Formula & Space group & System & Method & Remark & Trace of the relaxation volume tensor [Å³] \\
\hline
Ti2N & P42/mnm & interstitial O, most stable site, O next to 6 Ti and 2 N & r²SCAN & rough, from a coarse k-mesh & 1.7 \\